amorphous SiO2 with 4.1 OH per nm², etch step (*O)2SiF2 + HCl(g) + NH3(g) → (*O)SiClF2 + *OH + NH3(g) (HCl breaking the Si-O back bond, with NH3 as the proton's relay; once the site has reacted with 1 HF), at the Si that starts bonded to F at 1.57, F at 1.58, O at 1.60 and O at 1.61 Å, whose 1.61 Å bond breaks, 1.45 nm² cell
functional: r2SCAN+rVV10
remark: one patch of a glass that a learned potential made; one site of one small amorphous model; the surface is metastable, as it has a lower form
length of the newly formed Si–Cl bond in the product: 2.02 Å
length of the newly formed O–H bond in the product: 0.97 Å

Si(111) capped by a monolayer of H, one on each topmost Si, etch step Cl(g) → Cl (on the site's own Si), with none of the surface's bonds parted (the first reaction of Cl• near the Si-Si back bond of (*Si)3SiCl), 1.15 nm² cell
functional: r2SCAN+rVV10
remark: its electronic state is in doubt
length of the newly formed Si-Cl bond in the product: 2.20 Å

Si0.5Ge0.5(100)-(2×1), with one Cl on each dimer atom, etch step (*Si)SiCl3 → *SiCl + SiCl2(g) (SiCl2 leaving; once the site has reacted with 2 Cl2), 1.22 nm² cell
functional: r2SCAN+rVV10
remark: includes the strain of a crowded layer; one random arrangement of the alloy
length of the newly formed Si-Cl bond in the product: 2.09 Å

amorphous Si2N2O with NH2, OH and NH surface densities of 1.7, 3.4 and 3.4 nm⁻², respectively, etch step (*NH)(*O)SiF2 + HCl(g) → (*O)SiClF2···*NH2 (HCl adding across the Si-N back bond; once the site has reacted with 1 HF), at the Si that starts bonded to F at 1.58, F at 1.60, O at 1.62 and N at 1.68 Å, 1.18 nm² cell
functional: r2SCAN+rVV10
remark: its edge-sharing tetrahedra may be unusually reactive; one patch of a glass that a learned potential made; one site of one small amorphous model; other bonds change too; the surface is metastable, as it has a lower form
length of the newly formed Si–Cl bond in the product: 2.26 Å
length of the newly formed N–H bond in the product: 1.02 Å